DFT results

Zr2SeS2 (C2/m, #12) by r2SCAN → net magnetization 0.00 μB/atom
Cs3Na3As2 (R-3m, #166) by r²SCAN+rVV10 → net magnetization 0.00 μB/atom
LaPtCd (P-62m) by r2SCAN → net magnetization 0.00 μB/atom
indium arsenide (InAs) by r²SCAN+rVV10 → net magnetization 0.00 μB/atom
KSr2NF2 (P-3m1, #164) by r²SCAN+rVV10 → net magnetization 0.00 μB/atom
SrLaIrN2 (I4mm, #107) by r2SCAN → net magnetization 0.00 μB/atom
ZrNiAl5 (P4/mmm, #123) by r2SCAN → net magnetization 0.00 μB/atom
K2CaGe2Te2O12 (R-3) by HSE06+D3 → net magnetization 0.00 μB/atom